compound, symmetry, method, remark, result
CoGaAl2, #8, DFT (r2SCAN), -, volume 14 Å³ per atom
Nb4Ge3, #23, DFT (r2SCAN), -, volume 17 Å³ per atom
Li4ZnTi8V4N17, I4/m, DFT (r2SCAN), -, net moment 0.0 μB per atom
Ag2CuSO3F4, P1, DFT (r2SCAN), the magnetic order is undecided, largest atomic moment 0.72 μB; magnetisation 0.08 T; lead of parallel spins over the best other order -1 meV per magnetic atom
LiCo2Si, #225, DFT (r2SCAN), -, bulk modulus 193 GPa
LiAg2VO4, #14, DFT (r2SCAN), -, volume 14 Å³ per atom
Na2NiO2, #139, r2SCAN+U, -, bulk modulus 51 GPa
HgAs2S4, #1, DFT (r2SCAN), -, density 4.37 g/cm³; energy above competing phases 30 meV/atom; cohesive energy 2.72 eV/atom
LuTaRu4Sn2(102) surface, #141, DFT (r2SCAN), -, surface energy 2.1 J/m²
KGd4H3Br8, #6, DFT (r2SCAN), -, energy of formation -1.7 eV per atom
TaPt2, I4/mmm, DFT (r2SCAN), -, computed band gap 0.0 eV
copper(III) fluoride (CuF3), #148, r2SCAN+rVV10, -, energy of formation -1.6 eV per atom